Compound	Symmetry	Case	Theory	Remark	Result
WMo7N8	P2/m	+0.5% biaxial strain in the (100) plane	DFT-PBE	-	volume 10.2 Å³/atom
ordered Ga0.25Al0.75As	P-3m1, No. 164	-2.4% (11-20) biaxial strain	DFT (LDA)	-	density of states within about 0.2 eV of the Fermi level 0.284 states/eV per atom
BiSc2F9	Cmmm	-	DFT-PBE	doubtful	hole mass (harmonic mean over directions) 0.644 m_e
PtSe2	-	2D sheet, uniaxial ΔL/L0 = +1.2% along the in-plane direction orthogonal to a shortest lattice vector	DFT-PBEsol	-	energy relative to the unstrained cell 1.195 meV/atom; uniaxial stress, positive in tension 0.828 N/m
PbGeO2	P4/nmm	-	rev-vdW-DF2	-	lowest optical phonon at the zone centre (negative if imaginary) -93.47 cm⁻¹
YInAlP3	I4mm, No. 107	-	DFT-PBEsol	-	density of states at the Fermi level 0.369 states/eV per atom
Ga5AlN6	Cm, No. 8	-	DFT-PBE	-	calculated band gap 2.28 eV
Cd3CTe	Pmmm, No. 47	-	DFT-PBE	-	energy of formation 0.53 eV/atom
RuCo	Pm-3m	-	PW91	doubtful: it includes the strain energy of another functional's geometry	energy relative to the P3m1 structure 215.2 meV/atom
ZrVTe8	P422, No. 89	-	DFT-PBE	-	net moment 0.07 μB/atom
C15 CaAl2	Fd-3m	+3% biaxial strain in the (001) plane	DFT (LDA)	-	density of states within about 0.2 eV of the Fermi level 0.474 states/eV per atom; energy relative to the unstrained cell 15.51 meV/atom; mean in-plane stress, positive in tension 3.812 GPa
ordered In0.75Ga0.25Se	P3m1, No. 156	under uniaxial strain of +1% in the [0001] direction	DFT (LDA)	-	volume 27.4 Å³/atom